According to DFT-HSE06, Sc on Zr's site next to a vacancy of O in monoclinic ZrO2 [P21/c] (charge +2, spin 1/2, on the O site with 3 Zr at a mean 2.09 Å, about C1 symmetry, nucleus: Zr with 6 O at 2.03 to 2.26 Å, 3.61 Å from the atom with the most spin) (remark: the sign means little, as η is near 1) has a ⁹¹Zr nuclear quadrupole coupling constant (NQCC) of 45.8 MHz and an asymmetry parameter of the electric-field-gradient (EFG) tensor of 0.95. According to r²SCAN on HSE06 geometries, Y on Hf's site in HfZrO4 [Pc] (polar orthorhombic phase, Hf and Zr in alternate (001) planes, charge 0, spin 1/2, about C1 symmetry, nucleus: Zr with 7 O at 2.03 to 2.29 Å, 2.29 Å from the atom with the most spin) (remark: a lower, rearranged state exists; the defect's images may have set the spin's place) has a ⁹¹Zr nuclear quadrupole coupling constant (NQCC) of -34.9 MHz and a local spin population from Voronoi analysis of -0.006 electrons.